Within HSE06, BaIrPtO6 [P312] (-0.5% biaxial strain in the (0001) plane) is found to have a lattice constant a of 5.233 Å, a lattice constant c of 5.767 Å, a density of 7.534 g/cm³, a mean distance to the nearest neighbour of 2.023 Å, a shortest distance from Pt to its first shell of neighbours of 1.995 Å and a longest distance from Pt to its first shell of neighbours of 1.995 Å.